Calculated properties

| Compound | System | Method | Remark | Domain-wall propagation barrier in the absence of the defect, at equal wall area [eV] |
|---|---|---|---|---|
| polar orthorhombic Pca2₁ Hf₀.₅Zr₀.₅O₂ with Al on an Hf site paired with a vacant O site at the 180° domain wall on (010) | with the tetragonal pattern reversed and the polar layers in register, which is locally Pbca, cations ordered in planes that alternate along c, charge +1, defect at (0, 0, 0) and (0.25, -0.25, -0.25) of the non-polar parent's cell, 3-fold O site, one defect per 53 Å² of wall, wall moving with oxygen crossing the cation plane | HSE06 on r2SCAN+rVV10 geometries | not checked against measurements | 0.849 |
| polar orthorhombic Pca2₁ Hf₀.₅Zr₀.₅O₂ with La on an Hf site paired with a vacant O site at the 180° domain wall on (010) | with the tetragonal pattern kept and the polar layers in register, cations ordered in planes that alternate along c, charge +1, defect at (0, 0, 0) and (-0.25, -0.25, 0.25) of the non-polar parent's cell, 3-fold O site, one defect per 53 Å² of wall, wall moving with oxygen staying in its cation tetrahedron | LDA on r2SCAN+rVV10 geometries | not checked against measurements | 0.080 |
| N vacancy at the 180° domain wall on (213̄0) in wurtzite AlN | an IDB* with a kink every 2½ cells, whose step moves those kinks, at +4% biaxial strain across the polar axis, charge +1, one defect per 83 Å² of wall | LDA on r2SCAN+rVV10 geometries | not checked against measurements | 0.598 |
| O_N at the 180° (101̄0) domain wall in wurtzite GaN | the zigzag inversion boundary IDB*, charge +1, one defect per 99 Å² of wall, wall moving held flat | r2SCAN on r2SCAN+rVV10 geometries | not checked against measurements | 3.418 |
| (Sc_Al, V_N) defect pair at the 180° domain wall parallel to (213̄0) in hexagonal wurtzite AlN | an IDB* with a kink every 2½ cells, whose step moves those kinks, charge +1, defect at (0.333, 0.667, 0) and (-0.333, 0.333, 0) of the non-polar parent's cell, one defect per 82 Å² of wall | r2SCAN+rVV10 | not checked against measurements | 1.025 |
| Gd in place of Hf at the 180° domain wall on (100) in polar orthorhombic (Pca21) Hf0.5Zr0.5O2 | with the tetragonal pattern kept and the polar layers in register, cations ordered in planes that alternate along c, charge -1, defect at (0, 0, 0) of the non-polar parent's cell, one defect per 51 Å² of wall, wall moving with oxygen staying in its cation tetrahedron | LDA on r2SCAN+rVV10 geometries | not checked against measurements; depends on the cell's width | 0.293 |
| N_O at the 180° domain wall on (010) in polar orthorhombic HfO₂ (space group Pca2_1) | with the tetragonal pattern kept and the polar layers in register, charge -1, defect at (0.25, 0.75, 0.25) of the non-polar parent's cell, 3-fold O site, one defect per 106 Å² of wall, wall moving with oxygen staying in its cation tetrahedron | HSE06 on r2SCAN+rVV10 geometries | not checked against measurements | 0.504 |
| Y in place of Hf paired with a vacancy of O at the 180° domain wall on (100) in polar orthorhombic (Pca21) HfO2 | with the tetragonal pattern kept and the polar layers in register, charge +1, defect at (0.5, 0, 0.5) and (0.25, -0.25, 0.25) of the non-polar parent's cell, 3-fold O site, one defect per 51 Å² of wall, wall moving with oxygen staying in its cation tetrahedron | HSE06 on r2SCAN+rVV10 geometries | not checked against measurements; depends on the cell's width | 0.337 |